First-principles data

PtSnF6 (C2/m), at 300 K
functional: r2SCAN+rVV10
frequency below which heat is carried (50%): 41 cm-1
frequency below which heat is carried (90%): 178 cm-1

GaIrTiMg (No. 216), at 300 K
functional: r²SCAN
frequency below which heat is carried (50%): 74 cm-1
frequency below which heat is carried (90%): 139 cm-1

ZnSrPF (No. 129), at 300 K
functional: r²SCAN
frequency below which heat is carried (50%): 63 cm-1
frequency below which heat is carried (90%): 132 cm-1

Lu2S3 (lutetium sulfide) (No. 167), at 300 K
functional: r²SCAN
frequency below which heat is carried (50%): 36 cm-1
frequency below which heat is carried (90%): 97 cm-1

ScFeMgO4 (No. 74), at 600 K
functional: r2SCAN+U
frequency below which heat is carried (50%): 89 cm-1
frequency below which heat is carried (90%): 239 cm-1

NiAl2GeO6 (R3), at 300 K
functional: r2SCAN+U
frequency below which heat is carried (50%): 97 cm-1
frequency below which heat is carried (90%): 193 cm-1

orthorhombic TiDy2O5, at 600 K
functional: r²SCAN
frequency below which heat is carried (50%): 53 cm-1
frequency below which heat is carried (90%): 194 cm-1

TaIrZnO6 (No. 102), at 600 K
functional: r²SCAN
frequency below which heat is carried (50%): 60 cm-1
frequency below which heat is carried (90%): 196 cm-1

Bi2Zn2Ba2O (No. 194), at 300 K
functional: r2SCAN+rVV10
frequency below which heat is carried (50%): 41 cm-1
frequency below which heat is carried (90%): 82 cm-1

rhabdophane-type neodymium phosphate, at 600 K
functional: r²SCAN
frequency below which heat is carried (50%): 57 cm-1
frequency below which heat is carried (90%): 198 cm-1

In2Si2O7 (C2/m), at 600 K
functional: r²SCAN
frequency below which heat is carried (50%): 71 cm-1
frequency below which heat is carried (90%): 299 cm-1

Al6Sr4O12Te (No. 217), at 300 K
functional: r²SCAN
frequency below which heat is carried (50%): 123 cm-1
frequency below which heat is carried (90%): 496 cm-1

La2CoMnO6 (lanthanum cobalt manganite) (No. 14), at 300 K
functional: r2SCAN+U
frequency below which heat is carried (50%): 52 cm-1
frequency below which heat is carried (90%): 223 cm-1

MnAl2Se3S (P1), at 600 K
functional: r²SCAN
frequency below which heat is carried (50%): 39 cm-1
frequency below which heat is carried (90%): 82 cm-1

CrUO4 (chromium uranate) (No. 60), at 600 K
functional: r2SCAN+U
frequency below which heat is carried (50%): 66 cm-1
frequency below which heat is carried (90%): 196 cm-1

BeHgTe2 (No. 33), at 300 K
functional: r2SCAN+rVV10
frequency below which heat is carried (50%): 19 cm-1
frequency below which heat is carried (90%): 70 cm-1

CaFe2O4-type Dy2BaS4, at 300 K
functional: r2SCAN+rVV10
frequency below which heat is carried (50%): 43 cm-1
frequency below which heat is carried (90%): 104 cm-1

Ti2CaSrGe2O10 (No. 4), at 600 K
functional: r²SCAN
frequency below which heat is carried (50%): 69 cm-1
frequency below which heat is carried (90%): 463 cm-1

MgAlO5P (No. 14), at 300 K
functional: r²SCAN
frequency below which heat is carried (50%): 74 cm-1
frequency below which heat is carried (90%): 192 cm-1

Ba4PdTi2O10 (Cmce), at 600 K
functional: r²SCAN
frequency below which heat is carried (50%): 65 cm-1
frequency below which heat is carried (90%): 444 cm-1

Pt7Cu (Fm-3m), at 600 K
functional: r²SCAN
frequency below which heat is carried (50%): 65 cm-1
frequency below which heat is carried (90%): 141 cm-1

Cd4Te3S (No. 31), at 300 K
functional: r2SCAN+rVV10
frequency below which heat is carried (50%): 21 cm-1
frequency below which heat is carried (90%): 58 cm-1

AlGa3P4 (No. 121), at 300 K
functional: r²SCAN
frequency below which heat is carried (50%): 55 cm-1
frequency below which heat is carried (90%): 106 cm-1

Sr2Cu(BO3)2 (C2/m), at 600 K
functional: r²SCAN
frequency below which heat is carried (50%): 80 cm-1
frequency below which heat is carried (90%): 303 cm-1